Simulation summary

Hf2VN3 (P-3m1), substitutional Ti on the vanadium site (Ti_{V}), substitution level 1/4 by HSE06 (remark: doubtful) => electronic DOS in a window of about ±0.4 eV centered on the Fermi energy 0.285 states/eV per atom
In6AsSb5 (P4mm) by PBEsol (remark: doubtful) => electronic DOS in a window of about ±0.4 eV centered on the Fermi energy 0.361 states/eV per atom
Ti2Ir2Au (P4/mbm) by LDA => electronic DOS in a window of about ±0.4 eV centered on the Fermi energy 0.621 states/eV per atom
Zr4CN3 (P4/mmm), S substituting for C, 1 in 4 by r2SCAN+D3(BJ) => electronic DOS in a window of about ±0.4 eV centered on the Fermi energy 0.295 states/eV per atom
Y2Ir3Zn (R-3m), neutral Ir-on-Zn antisite, 24-atom cell by PBEsol+U => electronic DOS in a window of about ±0.4 eV centered on the Fermi energy 0.685 states/eV per atom
Sn3Si5C6Ge2 (R3m), substitutional N on the C site (NC) (site 3 of 6), 16.7% N-doped by HSE06 => electronic DOS in a window of about ±0.4 eV centered on the Fermi energy 0.192 states/eV per atom
TaNi2Al3 (P4/mmm) by r2SCAN => electronic DOS in a window of about ±0.4 eV centered on the Fermi energy 0.380 states/eV per atom
BaAu3Ge (C2/m), substitutional Sb on the Ge site (SbGe), substitution level 1/6 by PBEsol => electronic DOS in a window of about ±0.4 eV centered on the Fermi energy 0.389 states/eV per atom
Au3Ag2Zn2 (C2/m) by MS-PBEl => electronic DOS in a window of about ±0.4 eV centered on the Fermi energy 0.251 states/eV per atom
Hf4InN3 (P6_3/mmc), substitutional C on the N site (CN) (site 2 of 2), substitution level 1/18 by HSE12s => electronic DOS in a window of about ±0.4 eV centered on the Fermi energy 0.193 states/eV per atom
MgRuSi4 (Fmmm), neutral Si-on-Ru antisite defect (SiRu), cell size N_atoms = 24 by HSE06 => electronic DOS in a window of about ±0.4 eV centered on the Fermi energy 0.292 states/eV per atom
Sr3Pt4Al4 (I-42m) by r2SCAN => electronic DOS in a window of about ±0.4 eV centered on the Fermi energy 0.422 states/eV per atom
TiMnGaC (P-6m2) by r2SCAN+rVV10 => electronic DOS in a window of about ±0.4 eV centered on the Fermi energy 0.601 states/eV per atom, spin polarization near EF 8.57 %, largest local magnetic moment (spin contribution) 2.292 μB
Hf3Zr3MnSn2 (P-62m) by PBEsol => electronic DOS in a window of about ±0.4 eV centered on the Fermi energy 0.986 states/eV per atom, Voigt–Reuss–Hill shear modulus 41.14 GPa, modulus of elasticity (Hill average) 110.7 GPa, second-order elastic constant C11 165.2 GPa, second-order elastic constant C12 93.49 GPa, second-order elastic constant C13 106.6 GPa
Y6Sb2AsTe3 (P-1), neutral Te vacancy (site 2 of 2), 36-atom cell by r2SCAN => electronic DOS in a window of about ±0.4 eV centered on the Fermi energy 0.384 states/eV per atom
Ir4Pt5 (I4/mmm) by rev-vdW-DF2 => electronic DOS in a window of about ±0.4 eV centered on the Fermi energy 1.388 states/eV per atom